compound & symmetry & system & method & average Poisson strain [%] \\
\hline
ordered InP$_{0.5}$Sb$_{0.5}$ & R3m & -2.4% uniaxial strain along [1-100] & DFT-PBE & 0.674 \\
BaIn$_{2}$ & P4/nmm & -4.5% uniaxial strain along [110] & DFT-PBEsol & 0.960 \\
Au$_{6}$Cs$_{4}$S$_{5}$ & P31m & +1.5% uniaxial strain along [0001] & DFT-PBEsol & -0.448 \\
TiCrN2 & P3m1 & +0.75% uniaxial strain along [0001] & DFT-PBE & -0.272 \\